DFT results

We ran DFT-PBEsol on Pt at the Σ9 (114)[1-10] symmetric tilt grain boundary in bcc Mo (one solute atom per 0.84 nm²) (remark: only its sign in r2SCAN was checked against measurements) and found that its Rice-Wang change in the work of separation per solute atom (negative if embrittling) (solute left where the cleavage finds it) is -0.31 eV.